Simulation summary

* wurtzite gallium nitride, complex of a substitutional phosphorus impurity at the nitrogen site and a nitrogen vacancy, charge 0, spin 1/2, about Cs symmetry, nucleus: Ga with 2 N at 1.96 Å, 1 P at 2.26 Å and 1 Ga at 2.65 Å, 3.15 Å from the atom with the most spin: HSE06 hybrid DFT (remark: the isotropic part lacks core polarization) isotropic hyperfine parameter a(⁶⁹Ga) 989 MHz, ⁶⁹Ga anisotropic hyperfine parameter b (A∥ = a + 2b) 33.5 MHz
* IGZO in No. 10, complex of a substitutional lithium impurity at the zinc site and a substitutional nitrogen impurity at the oxygen site, Ga and Zn ordered in rows, charge +1, spin 1/2, on the O site with 2 Ga and 2 Zn at a mean 2.03 Å, about C1 symmetry, nucleus: Ga with 4 O at 1.87 to 2.06 Å and 1 N at 2.10 Å, 2.1 Å from the atom with the most spin: PBEsol on HSE06 geometries (remark: this charge is never the stable one; the isotropic part lacks core polarization) isotropic hyperfine parameter a(⁶⁹Ga) 10.5 MHz, ⁶⁹Ga anisotropic hyperfine parameter b (A∥ = a + 2b) 7.78 MHz
* β-Ga2O3 in C2/m, Ti on Ga's site next to a vacancy of Ga, charge 0, spin 1, on the Ga site with 4 O at a mean 1.84 Å and the Ga site with 4 O at a mean 1.84 Å, about C2h symmetry, nucleus: Ga with 4 O at 1.83 to 1.88 Å, 3.25 Å from the atom with the most spin, mean of 4 alike: PBEsol on HSE06 geometries (remark: the isotropic part lacks core polarization) isotropic hyperfine parameter a(⁶⁹Ga) -2.47 MHz, ⁶⁹Ga anisotropic hyperfine parameter b (A∥ = a + 2b) 0.19 MHz
* zinc-blende gallium arsenide, gallium-on-arsenic antisite, charge -1, spin 1/2, about C3v symmetry, nucleus: Ga with 4 Ga at 2.38 to 2.55 Å, part of the defect and with the most spin: PBEsol on HSE06 geometries (remark: the isotropic part lacks core polarization) isotropic hyperfine parameter a(⁶⁹Ga) -5.65 MHz, ⁶⁹Ga anisotropic hyperfine parameter b (A∥ = a + 2b) 52.5 MHz
* zinc-blende gallium phosphide in No. 216, phosphorus vacancy, charge -2, spin 1/2, about C2 symmetry, nucleus: Ga with 4 P at 2.37 to 2.39 Å, 4.26 Å from the atom with the most spin, mean of 2 alike: HSE06 hybrid DFT (remark: this charge is never the stable one; the isotropic part lacks core polarization) isotropic hyperfine parameter a(⁶⁹Ga) 179 MHz, ⁶⁹Ga anisotropic hyperfine parameter b (A∥ = a + 2b) 5.77 MHz